Relaxed structures from a DFT study of a Ga vacancy near the interface of pseudomorphic Al0.5Ga0.5N on GaN(0001)

They can include metastable forms and reference structures, such as a clean host or a free molecule. Learned potentials proposed many of the starting structures, and made any amorphous part.

A periodic cell (Al40Ga119N160, charge +2, net moment 1 μB), relaxed in r2SCAN:
319
Lattice="12.7344 0 0 0 11.0283 0 0 0 25.6158" pbc="T T T"
N 3.159 1.829 0.69
N 6.345 1.832 0.709
N 9.514 1.825 0.651
N 12.708 1.833 0.731
N 1.567 4.588 0.693
N 4.761 4.585 0.721
N 7.928 4.581 0.663
N 11.118 4.588 0.727
N 3.167 7.343 0.739
N 6.348 7.343 0.686
N 9.529 7.346 0.724
N 12.712 7.343 0.685
N 1.572 10.102 0.737
N 4.753 10.101 0.685
N 7.939 10.113 0.702
N 11.118 10.101 0.677
Ga 4.749 0.909 1.347
Ga 11.105 0.909 1.336
Ga 9.518 3.659 1.333
Ga 7.934 6.417 1.343
Ga 6.347 9.184 1.341
Ga 9.532 9.19 1.347
Ga 12.705 9.181 1.348
Ga 1.571 0.915 1.363
Ga 7.94 0.916 1.351
Ga 3.158 3.667 1.35
Ga 6.352 3.668 1.358
Ga 12.715 3.672 1.362
Ga 1.564 6.424 1.355
Ga 4.764 6.427 1.362
Ga 11.126 6.43 1.358
Ga 3.169 9.186 1.364
N 1.579 0.917 3.31
N 4.761 0.915 3.3
N 7.944 0.917 3.3
N 11.121 0.915 3.292
N 3.17 3.672 3.303
N 6.355 3.671 3.305
N 9.532 3.668 3.289
N 12.721 3.674 3.31
N 1.577 6.428 3.306
N 4.765 6.427 3.309
N 7.943 6.424 3.296
N 11.129 6.43 3.307
N 3.173 9.187 3.312
N 6.354 9.185 3.296
N 9.535 9.188 3.299
N 12.717 9.185 3.3
Ga 3.172 1.835 3.944
Ga 6.353 1.833 3.941
Ga 9.536 1.835 3.94
Ga 12.717 1.833 3.936
Ga 1.58 4.591 3.944
Ga 4.763 4.59 3.943
Ga 7.947 4.589 3.941
Ga 11.125 4.59 3.935
Ga 3.172 7.347 3.942
Ga 6.357 7.348 3.941
Ga 9.535 7.348 3.934
Ga 12.721 7.349 3.942
Ga 1.577 10.104 3.939
Ga 4.765 10.106 3.941
Ga 7.945 10.106 3.936
Ga 11.127 10.107 3.936
N 3.18 1.838 5.901
N 6.361 1.838 5.898
N 9.543 1.838 5.897
N 12.728 1.836 5.892
N 1.588 4.593 5.9
N 4.771 4.593 5.901
N 7.952 4.593 5.898
N 11.134 4.592 5.893
N 3.18 7.35 5.899
N 6.362 7.35 5.898
N 9.543 7.35 5.892
N 12.729 7.351 5.896
N 1.586 10.107 5.894
N 4.771 10.11 5.897
N 7.953 10.11 5.893
N 11.136 10.108 5.892
Ga 1.586 0.917 6.525
Ga 4.772 0.919 6.532
Ga 7.952 0.918 6.53
Ga 11.138 0.918 6.523
Ga 3.18 3.676 6.533
Ga 6.362 3.675 6.534
Ga 9.544 3.676 6.53
Ga 12.728 3.674 6.524
Ga 1.587 6.433 6.527
Ga 4.77 6.431 6.533
Ga 7.954 6.431 6.529
Ga 11.137 6.432 6.523
Ga 3.178 9.19 6.527
Ga 6.363 9.189 6.525
Ga 9.545 9.19 6.523
Ga 12.729 9.19 6.525
N 1.595 0.92 8.487
N 4.781 0.922 8.495
N 7.957 0.922 8.495
N 11.146 0.921 8.482
N 0.003 3.677 8.486
N 3.19 3.68 8.497
N 6.368 3.678 8.502
N 9.549 3.681 8.492
N 1.595 6.436 8.486
N 4.777 6.431 8.5
N 7.96 6.431 8.493
N 11.146 6.436 8.484
N 0.004 9.193 8.484
N 3.185 9.193 8.488
N 6.369 9.191 8.483
N 9.553 9.192 8.483
Ga 0.004 1.839 9.114
Ga 3.185 1.838 9.112
Ga 6.369 1.842 9.128
Ga 9.558 1.839 9.107
Ga 1.594 4.6 9.111
Ga 4.779 4.595 9.131
Ga 7.96 4.596 9.125
Ga 11.147 4.598 9.109
Ga 0.004 7.357 9.111
Ga 3.183 7.357 9.116
Ga 6.371 7.358 9.112
Ga 9.556 7.354 9.109
Ga 1.594 10.111 9.118
Ga 4.779 10.109 9.112
Ga 7.96 10.107 9.111
Ga 11.148 10.112 9.109
N 0.013 1.841 11.079
N 3.194 1.841 11.075
N 6.375 1.848 11.113
N 9.569 1.841 11.067
N 1.604 4.604 11.075
N 4.788 4.595 11.12
N 7.963 4.598 11.108
N 11.155 4.601 11.072
N 0.014 7.36 11.072
N 3.189 7.361 11.083
N 6.378 7.364 11.076
N 9.562 7.356 11.073
N 1.602 10.114 11.085
N 4.786 10.114 11.074
N 7.966 10.106 11.075
N 11.158 10.114 11.068
Ga 1.603 0.923 11.707
Ga 4.773 0.914 11.703
Ga 7.986 0.914 11.684
Ga 11.159 0.919 11.704
Ga 0.013 3.68 11.694
Ga 3.178 3.671 11.703
Ga 6.38 3.68 11.732
Ga 9.575 3.674 11.694
Ga 1.599 6.44 11.71
Ga 11.158 6.441 11.693
Ga 4.784 6.455 11.691
Ga 7.97 6.454 11.698
Ga 0.01 9.195 11.709
Ga 3.196 9.201 11.709
Ga 6.373 9.2 11.715
Ga 9.568 9.197 11.692
N 8.029 0.927 13.64
N 9.609 9.217 13.649
N 1.65 0.946 13.673
N 4.752 0.897 13.68
N 11.139 0.907 13.674
N 0.051 3.698 13.654
N 3.151 3.653 13.687
N 9.557 3.663 13.664
N 1.581 6.425 13.687
N 7.949 6.446 13.673
N 4.817 6.481 13.658
N 11.196 6.46 13.654
N 3.236 9.226 13.678
N 6.344 9.188 13.694
N 12.725 9.181 13.683
N 6.416 3.699 13.824
Ga 6.397 1.74 14.222
Al 9.584 1.84 14.247
Ga 4.713 4.648 14.211
Al 8.052 4.646 14.203
Ga 0.022 1.843 14.27
Al 3.207 1.834 14.28
Al 1.595 4.607 14.255
Ga 11.177 4.606 14.259
Al 0.019 7.365 14.256
Ga 3.19 7.379 14.278
Al 6.386 7.372 14.258
Ga 9.586 7.374 14.262
Ga 1.607 10.12 14.279
Al 4.791 10.122 14.29
Ga 7.989 10.101 14.271
Al 11.167 10.119 14.256
N 9.553 1.833 16.134
Al 6.396 3.679 16.122
N 7.985 4.607 16.132
N 3.212 1.821 16.203
N 6.446 1.846 16.217
N 0.068 1.861 16.233
N 1.582 4.59 16.157
N 4.809 4.624 16.228
N 11.201 4.621 16.223
N 6.352 7.341 16.163
N 12.724 7.344 16.157
N 9.605 7.375 16.226
N 1.648 10.136 16.244
N 8.01 10.123 16.218
N 11.134 10.1 16.154
N 4.776 10.152 16.217
N 3.243 7.392 16.25
Al 1.627 0.925 16.804
Al 8.019 0.92 16.846
Ga 11.161 0.922 16.801
Al 0.026 3.68 16.78
Ga 3.18 3.676 16.785
Ga 9.585 3.663 16.766
Ga 1.602 6.448 16.794
Al 4.803 6.448 16.784
Al 11.171 6.442 16.784
Ga 7.978 6.454 16.772
Ga 0.012 9.198 16.8
Al 3.218 9.225 16.812
Ga 6.391 9.204 16.81
Al 9.579 9.205 16.79
Ga 4.857 0.98 16.882
N 8.15 0.858 18.649
N 1.673 0.944 18.7
N 9.563 3.65 18.729
N 0.053 3.689 18.678
N 4.831 6.431 18.69
N 7.94 6.408 18.742
N 11.2 6.444 18.685
N 9.62 9.185 18.68
N 3.267 9.261 18.711
N 11.169 0.907 18.758
N 3.117 3.664 18.755
N 1.579 6.432 18.762
N 6.352 9.155 18.77
N 12.727 9.178 18.762
N 4.873 1.028 19.003
Ga 0.027 1.835 19.338
Al 9.551 1.796 19.3
Al 1.544 4.616 19.336
Ga 11.21 4.598 19.326
Al 6.381 7.349 19.343
Al 0.005 7.364 19.333
Ga 3.18 7.409 19.342
Ga 9.612 7.39 19.329
Ga 1.609 10.124 19.349
Ga 7.994 10.141 19.296
Al 11.152 10.114 19.32
Al 3.148 1.87 19.396
Ga 4.51 4.719 19.436
Al 8.286 4.744 19.423
Al 4.839 10.104 19.401
N 5.796 2.011 19.624
N 6.166 1.819 21.026
N 9.486 1.814 21.196
N 7.885 4.542 21.186
N 1.53 4.573 21.222
N 6.315 7.314 21.224
N 12.682 7.324 21.221
N 11.089 10.078 21.213
N 3.079 1.82 21.26
N 0.001 1.853 21.296
N 4.758 4.622 21.297
N 11.149 4.604 21.283
N 9.562 7.347 21.285
N 3.197 7.361 21.293
N 4.715 10.049 21.263
N 1.605 10.121 21.305
N 7.968 10.094 21.267
Al 7.923 0.889 21.727
Al 6.313 3.667 21.8
Al 1.539 0.908 21.895
Ga 4.649 0.855 21.894
Ga 11.102 0.899 21.859
Ga 9.543 3.629 21.877
Ga 3.108 3.654 21.917
Al 12.712 3.668 21.879
Ga 1.557 6.426 21.88
Ga 7.926 6.437 21.886
Al 11.133 6.427 21.873
Al 4.761 6.46 21.897
Al 3.154 9.174 21.892
Ga 6.353 9.171 21.882
Al 9.538 9.185 21.858
Ga 12.701 9.178 21.872
N 7.927 0.949 23.65
N 6.371 3.667 23.686
N 9.558 9.203 23.747
N 1.591 0.929 23.776
N 4.704 0.888 23.821
N 11.07 0.89 23.81
N 9.488 3.649 23.807
N 0.009 3.691 23.763
N 3.12 3.65 23.842
N 1.535 6.405 23.827
N 4.79 6.443 23.769
N 7.899 6.395 23.817
N 11.155 6.446 23.758
N 3.191 9.197 23.774
N 6.309 9.155 23.825
N 12.673 9.162 23.823
Al 3.141 1.825 24.423
Ga 6.339 1.826 24.384
Al 9.499 1.82 24.367
Ga 12.7 1.833 24.406
Al 1.555 4.59 24.423
Ga 4.76 4.584 24.397
Al 7.923 4.573 24.387
Ga 11.122 4.593 24.403
Ga 3.161 7.344 24.417
Al 6.343 7.341 24.417
Ga 9.535 7.35 24.399
Al 12.706 7.345 24.411
Ga 1.566 10.101 24.413
Al 4.746 10.088 24.413
Ga 7.936 10.118 24.367
Al 11.111 10.099 24.401

A periodic cell (Al40Ga119N160, charge +1), relaxed in r2SCAN:
319
Lattice="12.7344 0 0 0 11.0283 0 0 0 25.6158" pbc="T T T"
N 0.003 1.839 0.738
N 3.18 1.838 0.689
N 6.372 1.84 0.706
N 9.553 1.84 0.695
N 1.591 4.595 0.695
N 4.776 4.597 0.741
N 7.963 4.597 0.696
N 11.148 4.598 0.74
N 6.368 7.35 0.695
N 0 7.353 0.693
N 3.186 7.353 0.739
N 9.554 7.354 0.742
N 1.594 10.111 0.734
N 4.774 10.105 0.689
N 7.962 10.107 0.74
N 11.142 10.109 0.692
Ga 4.777 0.92 1.332
Ga 7.958 0.927 1.349
Ga 3.179 3.67 1.35
Ga 6.374 3.671 1.35
Ga 1.6 0.923 1.361
Ga 11.138 0.917 1.352
Ga 0.007 3.678 1.364
Ga 9.548 3.674 1.353
Ga 1.587 6.431 1.352
Ga 4.781 6.436 1.364
Ga 7.955 6.43 1.356
Ga 11.151 6.438 1.365
Ga 3.19 9.196 1.361
Ga 6.361 9.188 1.35
Ga 9.557 9.195 1.365
Ga 12.731 9.189 1.35
N 1.592 0.919 3.312
N 4.774 0.918 3.295
N 7.959 0.92 3.306
N 11.14 0.917 3.307
N 0.001 3.676 3.314
N 3.18 3.674 3.305
N 6.369 3.675 3.306
N 9.549 3.675 3.308
N 1.589 6.432 3.307
N 4.776 6.434 3.314
N 7.957 6.432 3.309
N 11.144 6.434 3.315
N 3.184 9.191 3.312
N 6.364 9.188 3.306
N 9.552 9.191 3.315
N 12.731 9.188 3.305
Ga 3.186 1.836 3.938
Ga 6.365 1.836 3.934
Ga 9.549 1.837 3.941
Ga 12.733 1.837 3.939
Ga 1.592 4.595 3.943
Ga 4.775 4.592 3.936
Ga 7.957 4.593 3.942
Ga 11.141 4.594 3.942
Ga 0 7.353 3.945
Ga 3.182 7.351 3.939
Ga 6.367 7.352 3.944
Ga 9.549 7.351 3.942
Ga 1.59 10.108 3.938
Ga 4.775 10.111 3.938
Ga 7.956 10.11 3.937
Ga 11.143 10.109 3.944
N 3.181 1.835 5.895
N 6.364 1.836 5.894
N 9.547 1.836 5.898
N 12.73 1.836 5.896
N 1.589 4.594 5.898
N 4.774 4.593 5.894
N 7.956 4.593 5.899
N 11.14 4.594 5.899
N 3.18 7.349 5.896
N 6.365 7.35 5.899
N 9.548 7.35 5.899
N 12.732 7.351 5.9
N 1.587 10.106 5.895
N 4.772 10.107 5.896
N 7.956 10.108 5.895
N 11.14 10.107 5.899
Ga 1.587 0.916 6.523
Ga 4.772 0.917 6.524
Ga 7.955 0.917 6.526
Ga 11.139 0.917 6.527
Ga 3.181 3.674 6.522
Ga 6.364 3.673 6.525
Ga 9.548 3.674 6.526
Ga 12.731 3.674 6.527
Ga 1.589 6.431 6.527
Ga 4.772 6.431 6.525
Ga 7.956 6.431 6.528
Ga 11.139 6.432 6.529
Ga 3.179 9.187 6.524
Ga 6.364 9.188 6.524
Ga 9.547 9.188 6.528
Ga 12.731 9.189 6.528
N 1.583 0.914 8.482
N 4.769 0.914 8.483
N 7.953 0.915 8.488
N 11.136 0.915 8.485
N 3.179 3.675 8.48
N 6.362 3.673 8.487
N 9.547 3.674 8.485
N 12.729 3.673 8.487
N 1.586 6.43 8.485
N 4.771 6.43 8.486
N 7.955 6.431 8.487
N 11.137 6.431 8.49
N 3.176 9.184 8.483
N 6.364 9.185 8.483
N 9.545 9.187 8.489
N 12.727 9.188 8.486
Ga 3.175 1.837 9.101
Ga 6.36 1.833 9.111
Ga 9.547 1.836 9.109
Ga 12.727 1.834 9.112
Ga 1.588 4.593 9.11
Ga 4.768 4.592 9.11
Ga 7.957 4.593 9.109
Ga 11.138 4.593 9.114
Ga 3.177 7.347 9.114
Ga 6.363 7.348 9.113
Ga 9.545 7.35 9.117
Ga 12.731 7.351 9.113
Ga 1.585 10.105 9.111
Ga 4.77 10.101 9.103
Ga 7.952 10.103 9.112
Ga 11.137 10.107 9.114
N 3.168 1.838 11.057
N 6.355 1.83 11.078
N 9.547 1.837 11.07
N 12.721 1.833 11.074
N 1.589 4.593 11.07
N 4.766 4.59 11.074
N 7.959 4.594 11.071
N 11.138 4.594 11.078
N 3.176 7.342 11.077
N 6.363 7.346 11.077
N 9.542 7.35 11.083
N 12.732 7.352 11.073
N 1.581 10.103 11.072
N 4.769 10.093 11.06
N 7.949 10.101 11.077
N 11.135 10.107 11.077
Ga 1.581 0.914 11.691
Ga 4.747 0.902 11.674
Ga 7.957 0.913 11.683
Ga 11.134 0.914 11.708
Ga -0.001 3.672 11.693
Ga 3.176 3.67 11.701
Ga 6.363 3.678 11.681
Ga 9.548 3.674 11.699
Ga 1.583 6.427 11.707
Ga 4.769 6.428 11.7
Ga 7.952 6.429 11.708
Ga 11.14 6.435 11.696
Ga 3.173 9.182 11.693
Ga 6.357 9.184 11.706
Ga 9.544 9.189 11.704
Ga 12.725 9.188 11.71
N 1.603 0.93 13.646
N 4.7 0.872 13.629
N 7.986 0.932 13.649
N 6.397 3.692 13.647
N 3.198 9.193 13.648
N 11.099 0.9 13.684
N 0.033 3.69 13.651
N 3.153 3.654 13.677
N 9.525 3.661 13.675
N 1.554 6.411 13.678
N 4.802 6.44 13.668
N 7.925 6.409 13.687
N 11.17 6.459 13.656
N 6.332 9.165 13.684
N 9.568 9.209 13.673
N 12.691 9.174 13.682
Al 3.163 1.825 14.243
Ga 6.312 1.806 14.161
Al 9.547 1.846 14.238
Al 7.966 4.589 14.236
Al 4.755 10.094 14.244
Ga 12.727 1.835 14.266
Al 1.591 4.593 14.25
Ga 4.773 4.583 14.256
Ga 11.156 4.603 14.251
Ga 3.175 7.346 14.269
Al 6.363 7.344 14.257
Al 0 7.357 14.254
Ga 9.548 7.35 14.269
Ga 1.585 10.107 14.267
Ga 7.946 10.11 14.263
Al 11.135 10.11 14.261
N 3.115 1.816 16.127
N 6.298 1.798 16.078
N 1.569 4.576 16.15
N 4.727 10.053 16.129
N 9.497 1.843 16.157
N 0.005 1.855 16.23
N 7.94 4.554 16.158
N 11.203 4.639 16.211
N 3.217 7.345 16.234
N 6.334 7.317 16.163
N 12.708 7.346 16.153
N 9.568 7.375 16.243
N 1.616 10.123 16.23
N 11.091 10.095 16.165
N 4.836 4.57 16.268
N 7.964 10.166 16.281
Al 7.868 0.995 16.629
Al 6.389 3.56 16.623
Al 1.581 0.919 16.798
Ga 4.712 0.879 16.835
Ga 11.115 0.919 16.794
Ga 3.17 3.642 16.775
Al 0.017 3.679 16.783
Ga 9.607 3.709 16.786
Ga 1.582 6.424 16.797
Al 4.78 6.408 16.779
Ga 7.946 6.414 16.79
Al 11.16 6.457 16.784
Al 3.18 9.179 16.795
Ga 6.327 9.18 16.781
Al 9.537 9.207 16.786
Ga 12.723 9.196 16.802
N 7.843 1.965 18.404
N 7.21 3.062 18.401
N 4.597 0.805 18.693
N 1.575 0.947 18.691
N 3.127 3.636 18.745
N 0.062 3.692 18.678
N 4.802 6.407 18.687
N 11.209 6.501 18.681
N 3.198 9.171 18.689
N 9.561 9.212 18.694
N 11.037 0.918 18.757
N 9.718 3.778 18.759
N 1.55 6.405 18.766
N 7.918 6.358 18.761
N 6.302 9.109 18.752
N 12.683 9.2 18.763
Al 3.2 1.78 19.327
Ga 12.731 1.845 19.341
Al 1.561 4.586 19.34
Ga 9.586 7.313 19.343
Al 0.01 7.389 19.341
Ga 1.6 10.13 19.329
Al 4.739 10.14 19.329
Al 11.125 10.131 19.348
Al 9.637 2.015 19.379
Al 8.154 4.58 19.38
Ga 11.274 4.674 19.363
Al 6.343 7.275 19.351
Ga 3.149 7.38 19.351
Ga 4.466 4.721 19.469
Ga 7.919 9.749 19.466
N 3.139 1.813 21.221
N 9.516 1.833 21.221
N 1.566 4.572 21.227
N 7.937 4.573 21.221
N 6.336 7.326 21.23
N 12.707 7.341 21.229
N 4.734 10.077 21.222
N 11.104 10.095 21.23
N 0.021 1.86 21.297
N 4.808 4.615 21.306
N 11.199 4.632 21.316
N 3.22 7.362 21.301
N 9.585 7.372 21.293
N 1.622 10.128 21.291
N 7.99 10.121 21.3
N 6.413 1.864 21.425
Ga 4.82 0.944 21.815
Al 1.601 0.92 21.87
Ga 11.132 0.918 21.885
Al 7.924 0.962 21.866
Ga 3.158 3.626 21.904
Al 6.388 3.623 21.87
Al 0.015 3.677 21.891
Ga 9.561 3.682 21.904
Ga 1.584 6.426 21.885
Ga 7.951 6.426 21.89
Al 11.163 6.448 21.893
Al 4.785 6.453 21.907
Ga -0.001 9.194 21.878
Al 3.188 9.203 21.875
Ga 6.313 9.189 21.902
Al 9.58 9.193 21.901
N 1.625 0.941 23.763
N 4.727 0.889 23.824
N 8.026 0.923 23.772
N 11.113 0.902 23.831
N 0.043 3.698 23.775
N 3.153 3.657 23.839
N 6.407 3.731 23.774
N 9.523 3.66 23.839
N 1.558 6.413 23.833
N 7.931 6.419 23.832
N 4.813 6.459 23.778
N 11.182 6.46 23.775
N 3.217 9.208 23.765
N 6.335 9.17 23.837
N 9.592 9.208 23.774
N 12.701 9.173 23.829
Ga 6.371 1.839 24.34
Ga 0.011 1.84 24.408
Al 3.189 1.824 24.408
Al 9.551 1.831 24.42
Al 1.593 4.594 24.421
Ga 4.789 4.598 24.415
Al 7.955 4.598 24.422
Ga 11.157 4.602 24.413
Al 0.001 7.356 24.417
Ga 3.187 7.361 24.411
Al 6.369 7.352 24.423
Ga 9.56 7.356 24.417
Ga 1.6 10.116 24.403
Al 4.766 10.119 24.408
Ga 7.969 10.118 24.413
Al 11.144 10.111 24.417

A periodic cell (Al40Ga119N160, charge +1), relaxed in r2SCAN:
319
Lattice="12.7344 0 0 0 11.0283 0 0 0 25.6158" pbc="T T T"
N 0 1.839 0.729
N 3.181 1.836 0.68
N 6.367 1.839 0.716
N 9.547 1.837 0.679
N 1.588 4.594 0.685
N 4.776 4.596 0.727
N 7.955 4.594 0.68
N 11.143 4.596 0.73
N 3.184 7.353 0.728
N 6.364 7.351 0.682
N 9.551 7.353 0.728
N 12.731 7.352 0.684
N 1.591 10.11 0.728
N 4.771 10.109 0.678
N 7.959 10.111 0.724
N 11.14 10.108 0.682
Ga 1.596 0.921 1.348
Ga 4.771 0.917 1.332
Ga 7.961 0.923 1.344
Ga 11.136 0.915 1.336
Ga 3.177 3.672 1.335
Ga 6.372 3.676 1.344
Ga 9.544 3.673 1.335
Ga 1.585 6.43 1.338
Ga 4.779 6.437 1.348
Ga 7.953 6.431 1.336
Ga 3.187 9.193 1.347
Ga 6.361 9.188 1.333
Ga 9.556 9.193 1.347
Ga 12.728 9.187 1.338
Ga 0.004 3.679 1.351
Ga 11.147 6.437 1.35
N 1.591 0.921 3.303
N 4.771 0.918 3.292
N 7.958 0.92 3.299
N 11.137 0.918 3.295
N -0.001 3.678 3.304
N 3.18 3.675 3.295
N 6.367 3.676 3.3
N 9.546 3.675 3.294
N 1.587 6.433 3.297
N 4.775 6.434 3.303
N 7.954 6.432 3.295
N 11.142 6.435 3.304
N 3.183 9.192 3.302
N 6.363 9.19 3.293
N 9.549 9.192 3.301
N 12.729 9.19 3.296
Ga 3.182 1.838 3.935
Ga 6.363 1.837 3.931
Ga 9.548 1.839 3.935
Ga 12.73 1.838 3.932
Ga 1.59 4.596 3.936
Ga 4.772 4.594 3.931
Ga 7.956 4.595 3.935
Ga 11.138 4.595 3.932
Ga 3.179 7.352 3.932
Ga 6.365 7.352 3.934
Ga 9.546 7.352 3.932
Ga 12.732 7.353 3.937
Ga 1.588 10.109 3.932
Ga 4.773 10.11 3.935
Ga 7.954 10.11 3.931
Ga 11.14 10.11 3.936
N 3.182 1.838 5.889
N 6.365 1.838 5.887
N 9.549 1.838 5.889
N 12.732 1.838 5.888
N 1.591 4.595 5.89
N 4.773 4.595 5.887
N 7.957 4.595 5.889
N 11.14 4.595 5.888
N 3.181 7.352 5.888
N 6.365 7.353 5.889
N 9.548 7.353 5.888
N 12.733 7.353 5.891
N 1.59 10.109 5.888
N 4.774 10.11 5.889
N 7.956 10.109 5.887
N 11.14 10.11 5.89
Ga 1.59 0.919 6.526
Ga 4.775 0.919 6.526
Ga 7.957 0.919 6.526
Ga 11.142 0.919 6.526
Ga 3.183 3.676 6.526
Ga 6.366 3.676 6.525
Ga 9.55 3.676 6.526
Ga 12.733 3.676 6.526
Ga 1.591 6.433 6.527
Ga 4.774 6.433 6.525
Ga 7.958 6.433 6.525
Ga 11.141 6.433 6.526
Ga -0.001 9.191 6.527
Ga 3.182 9.19 6.526
Ga 6.366 9.191 6.526
Ga 9.549 9.19 6.526
N 1.589 0.919 8.481
N 4.773 0.919 8.478
N 7.956 0.919 8.48
N 11.14 0.919 8.479
N 3.181 3.676 8.479
N 6.364 3.676 8.48
N 9.548 3.676 8.479
N 12.731 3.676 8.481
N 1.589 6.434 8.479
N 4.772 6.433 8.481
N 7.956 6.433 8.478
N 11.139 6.434 8.481
N 3.18 9.19 8.481
N 6.364 9.191 8.479
N 9.547 9.19 8.481
N 12.732 9.191 8.479
Ga 3.182 1.838 9.117
Ga 6.363 1.837 9.118
Ga 9.549 1.839 9.116
Ga 12.73 1.838 9.119
Ga 1.59 4.596 9.116
Ga 4.772 4.594 9.119
Ga 7.957 4.596 9.116
Ga 11.139 4.595 9.118
Ga 3.179 7.351 9.119
Ga 6.365 7.352 9.116
Ga 9.546 7.352 9.119
Ga 12.732 7.353 9.117
Ga 1.588 10.108 9.12
Ga 4.773 10.11 9.117
Ga 7.955 10.109 9.12
Ga 11.141 10.11 9.117
N 3.184 1.839 11.069
N 6.363 1.836 11.073
N 9.551 1.839 11.068
N 12.73 1.837 11.074
N 1.592 4.597 11.068
N 4.772 4.593 11.074
N 7.958 4.596 11.068
N 11.139 4.595 11.073
N 0 7.354 11.069
N 3.179 7.35 11.075
N 6.367 7.352 11.068
N 9.546 7.35 11.074
N 1.587 10.107 11.075
N 4.775 10.11 11.069
N 7.954 10.108 11.075
N 11.143 10.11 11.068
Ga 1.592 0.919 11.705
Ga 4.773 0.918 11.716
Ga 7.958 0.92 11.705
Ga 11.14 0.918 11.714
Ga 0 3.677 11.705
Ga 3.18 3.675 11.713
Ga 6.367 3.675 11.705
Ga 9.548 3.676 11.712
Ga 1.588 6.432 11.716
Ga 4.775 6.433 11.704
Ga 7.955 6.432 11.715
Ga 11.143 6.434 11.705
Ga 3.183 9.191 11.705
Ga 6.363 9.188 11.714
Ga 9.551 9.191 11.704
Ga 12.731 9.189 11.717
N 1.623 0.937 13.655
N 4.745 0.9 13.68
N 7.988 0.937 13.657
N 11.112 0.901 13.678
N 0.031 3.695 13.655
N 3.151 3.658 13.676
N 6.398 3.691 13.658
N 9.521 3.66 13.674
N 1.559 6.415 13.68
N 4.806 6.45 13.656
N 7.927 6.414 13.679
N 11.174 6.452 13.656
N 3.213 9.207 13.656
N 6.334 9.169 13.676
N 9.582 9.208 13.655
N 12.702 9.173 13.681
Ga 0.001 1.839 14.274
Al 3.184 1.839 14.26
Ga 6.366 1.835 14.281
Al 9.552 1.84 14.255
Al 1.591 4.595 14.262
Ga 4.774 4.593 14.271
Al 7.96 4.593 14.258
Ga 11.143 4.596 14.275
Al 6.367 7.35 14.264
Al -0.001 7.353 14.263
Ga 3.184 7.352 14.276
Ga 9.551 7.353 14.275
Ga 1.593 10.11 14.276
Al 4.775 10.107 14.262
Ga 7.957 10.107 14.269
Al 11.141 10.11 14.263
N 9.524 1.826 16.146
N 3.15 1.824 16.15
N 0.032 1.856 16.232
N 1.558 4.577 16.158
N 4.801 4.607 16.226
N 7.932 4.573 16.151
N 11.175 4.614 16.234
N 6.334 7.326 16.161
N 12.701 7.336 16.158
N 3.214 7.365 16.234
N 9.58 7.369 16.233
N 1.622 10.126 16.235
N 4.744 10.083 16.153
N 7.983 10.118 16.222
N 11.107 10.093 16.16
N 6.396 1.848 16.25
Al 1.601 0.922 16.794
Ga 4.771 0.914 16.825
Al 7.97 0.917 16.797
Ga 11.133 0.919 16.798
Al 0.005 3.679 16.796
Ga 3.175 3.669 16.801
Al 6.374 3.672 16.804
Ga 9.545 3.672 16.801
Ga 1.583 6.429 16.801
Al 4.78 6.427 16.799
Ga 7.952 6.423 16.803
Al 11.148 6.438 16.797
Al 3.189 9.191 16.799
Ga 6.356 9.182 16.8
Al 9.55 9.195 16.796
Ga 12.725 9.188 16.802
N 8.198 0.829 18.643
N 4.522 0.779 18.71
N 1.606 0.936 18.694
N 0.036 3.7 18.694
N 6.407 3.904 18.652
N 4.798 6.457 18.697
N 11.182 6.457 18.694
N 3.195 9.181 18.696
N 9.588 9.201 18.694
N 11.132 0.904 18.761
N 3.141 3.664 18.766
N 9.531 3.666 18.765
N 1.551 6.412 18.763
N 7.941 6.43 18.765
N 6.329 9.161 18.765
N 12.697 9.172 18.765
Ga 0.005 1.859 19.344
Al 9.565 1.858 19.35
Al 1.582 4.597 19.335
Ga 4.772 4.585 19.346
Al 7.979 4.599 19.349
Ga 11.157 4.607 19.335
Ga 3.177 7.342 19.341
Al 6.362 7.339 19.333
Ga 9.567 7.354 19.34
Al 12.729 7.353 19.334
Ga 1.595 10.111 19.334
Al 4.761 10.076 19.343
Ga 7.947 10.106 19.343
Al 11.136 10.11 19.333
Al 3.159 1.856 19.35
N 3.136 1.825 21.238
N 9.527 1.825 21.235
N 1.554 4.577 21.229
N 7.934 4.583 21.237
N 6.33 7.328 21.228
N 12.698 7.334 21.228
N 4.735 10.076 21.234
N 11.105 10.092 21.226
N 0.031 1.862 21.301
N 4.796 4.621 21.303
N 11.176 4.616 21.299
N 3.208 7.368 21.301
N 9.587 7.37 21.3
N 1.62 10.13 21.297
N 7.99 10.114 21.3
N 6.391 1.855 21.483
Ga 4.758 0.909 21.83
Al 7.979 0.911 21.838
Al 6.37 3.699 21.843
Al 1.59 0.921 21.87
Ga 11.139 0.913 21.869
Al 0.004 3.682 21.871
Ga 3.17 3.676 21.872
Ga 9.547 3.676 21.872
Ga 1.578 6.428 21.869
Al 4.775 6.44 21.868
Ga 7.952 6.435 21.868
Al 11.149 6.437 21.869
Al 3.179 9.189 21.869
Ga 6.357 9.181 21.866
Al 9.558 9.19 21.866
Ga 12.723 9.186 21.864
N 1.622 0.939 23.765
N 4.733 0.895 23.825
N 7.998 0.935 23.759
N 11.11 0.899 23.827
N 0.034 3.698 23.766
N 3.145 3.659 23.83
N 6.4 3.705 23.764
N 9.519 3.659 23.829
N 1.554 6.413 23.828
N 7.925 6.417 23.827
N 4.808 6.456 23.764
N 11.178 6.455 23.764
N 3.213 9.209 23.763
N 6.331 9.167 23.826
N 9.587 9.211 23.762
N 12.698 9.171 23.825
Ga 0.004 1.842 24.392
Al 3.174 1.837 24.394
Ga 6.369 1.841 24.369
Al 9.553 1.84 24.394
Al 1.585 4.596 24.402
Ga 4.774 4.601 24.388
Al 7.961 4.598 24.395
Ga 11.149 4.601 24.393
Al 6.363 7.349 24.399
Ga 3.184 7.354 24.391
Ga 9.557 7.356 24.391
Al 12.73 7.352 24.4
Ga 1.593 10.111 24.391
Al 4.769 10.102 24.392
Ga 7.962 10.106 24.384
Al 11.139 10.108 24.399
